Calculated properties

SrHfZr2N4 [R3m], Mo substituting for Zr (site 2 of 2), 1 in 8
functional: hybrid DFT (HSE06)
remark: doubtful: it includes the strain energy of another functional's geometry
substitution energy: 3.2 eV

LiNbO3-type ZnTiO3 [R3c, #161], Zr substitutional on Ti, 1 in 8
functional: DFT-PBEsol
substitution energy: -0.7 eV

monoclinic Cs4Re6Se13 [C2/c, #15], Mo substitutional on Re (site 2 of 3), 1 in 12
functional: AM05
remark: doubtful: it includes the strain energy of another functional's geometry
substitution energy: -0.4 eV

Sc2PdCuAl4 [Amm2], Nb substituting for Sc (next to 10 Al and 3 Cu), 1 in 8
functional: vdW-DF3-opt1
remark: doubtful: it includes the strain energy of another functional's geometry
substitution energy: 1.3 eV

Heusler Co2MnGa [Fm-3m], Si substituting for Mn, 1 in 8
functional: MACE-MPA-0 (machine-learned potential)
substitution energy: -0.6 eV

orthorhombic SnGeO4 [Cmmm, #65], Ga substitutional on Ge, 1 in 8
functional: r²SCAN+rVV10
substitution energy: 1.3 eV

trigonal Co2AlSi2 [P-3m1, #164], Sn substitutional on Co, 1 in 12
functional: DFT (r2SCAN)
substitution energy: 4.5 eV

tetragonal AgInTe2 [I-42d, #122], Rh substitutional on Ag, 1 in 10
functional: WC
remark: doubtful: it includes the strain energy of another functional's geometry
substitution energy: 1.3 eV